Computed values

[r²SCAN on HSE06 geometries] 4H-SiC, (P_{C} + Sc_{Si}) complex, 4H polytype, charge +1, spin 1/2, on the quasi-cubic site of C and the quasi-cubic site of Si, about Cs symmetry, nucleus: C with 4 Si at 1.87 to 1.90 Å, 2.77 Å from the atom with the most spin, mean of 2 alike (remark: in a test radical the isotropic part was over 25% off the all-electron value): isotropic ¹³C hyperfine coupling constant = 20.8 MHz, anisotropic ¹³C HFC A_aniso (A∥ = A_iso + 2A_aniso) = 7.74 MHz
[hybrid DFT (HSE06)] diamond (C), Au_{C}, charge +2, spin 1/2, about C3v symmetry, nucleus: C with 3 C at 1.48 to 1.51 Å and 1 Au at 1.90 Å, 3.16 Å from the atom with the most spin, mean of 3 alike: isotropic ¹³C hyperfine coupling constant = 3.39 MHz, anisotropic ¹³C HFC A_aniso (A∥ = A_iso + 2A_aniso) = 5.22 MHz, Voronoi atomic spin population ρ = 0.041 electrons, s-orbital spin population in the atom's PAW sphere = 0.001 electrons, l = 1 component of the spin population in the atom's PAW sphere = 0.023 electrons